Within r²SCAN, diffusion of interstitial Ni in In₂O₃ (bixbyite, +2 charge state, unpaired electrons: 2) (remark: this method missed its lab check) is found to have a 3D migration barrier of 1.24 eV. Within HSE06, Ca migration by the interstitial mechanism in BN (hexagonal, charge +2) (remark: this method missed its lab check) is found to have a migration barrier in the (0 0 1) plane of 0.45 eV. Within RPA+ on HSE06's orbitals, O vacancy (Vac_O) diffusion in BeO (wurtzite, +2 charge state) (remark: not checked against measurements) is found to have a migration energy for a nearest-neighbour jump of 2.68 Å of 2.30 eV. Within HSE06 on a learned potential's paths, Li vacancy (Vac_Li) diffusion in Br₄CdLiNa in Imma, no. 74 (ion charge: 1, path: the easiest) is found to have a migration energy of 0.17 eV. Within r2SCAN+U on a learned potential's paths, La vacancy (Vac_La) diffusion in T′-La₄Ni₃O₈ (ion charge: 3, path: the easiest) is found to have a migration energy of 3.32 eV. Within r²SCAN, F migration by the interstitial mechanism in BAs in F-43m (zinc-blende, charge +1) (remark: At the lowest form or the saddle a carrier is only weakly bound, and spreads over much of the supercell; The program warned of excitonic_instability at the lowest form or on the highest hop, so an electronic state may not be the lowest) is found to have a 3D migration barrier of 1.92 eV. Diffusion of interstitial Mg in O₂Sn (rutile, +2 charge state) was studied in HSE06 (remark: this method missed its lab check), where its activation energy for migration along [0 0 1] equals 0.28 eV. Within r²SCAN, Zn migration by the vacancy mechanism in Y2O3 (bixbyite, on Y's site, paired with a vacancy of Y, charge -4) (remark: The guest and the vacancy have formal charges of one sign, so they may repel, and be kept together only by the definition; this method missed its lab check) is found to have a 3D migration barrier of 2.35 eV. S vacancy (Vac_S) diffusion in alpha-SSn (ion charge: -2, path: the easiest) was studied in r2SCAN+rVV10 on a learned potential's paths, where its migration energy equals 0.66 eV. Diffusion of interstitial K in Al₂O₃ (θ-phase, +1 charge state) was studied in r²SCAN (remark: this method missed its lab check), where its activation energy for migration along [0 1 0] equals 0.74 eV. Vacancy-mediated Ca diffusion on the Sc sublattice in O₃Sc₂ in Ia3̄, no. 206 (bixbyite, -4 charge state) was studied in HSE06 (remark: The guest and the vacancy have formal charges of one sign, so they may repel, and be kept together only by the definition), where its 3D migration barrier equals 2.50 eV and its highest transition-state energy among solute hops equals 1.98 eV. Zn migration by the interstitial mechanism in CdZn4Se5 in R3m (charge: 2, path: the easiest) was studied in HSE06 on a learned potential's paths, where its migration energy equals 0.76 eV. Within HSE06 on a learned potential's paths, O vacancy (Vac_O) diffusion in Ruddlesden-Popper O₄Sr₂Ti (ion charge: -2, path: the easiest) is found to have a migration energy of 0.54 eV. Within HSE06, diffusion of interstitial F in ordered Hf₀.₅Zr₀.₅O₂ (ordered ferroelectric, -1 charge state) (remark: this method missed its lab check) is found to have an activation energy for migration along [0 0 1] of 0.83 eV. Within HSE06, vacancy-mediated N diffusion on the O sublattice in La₂O₃ (hexagonal, -1 charge state) (remark: At the highest saddle the closed shell isn't the lowest electronic state; this method missed its lab check) is found to have a migration barrier in the (0 0 1) plane of 2.02 eV. Within r2SCAN on a learned potential's paths, diffusion of interstitial Tb in Al₃CaTb₅ in P6₃/mcm, no. 193 (path: the easiest) is found to have a migration energy of 0.56 eV.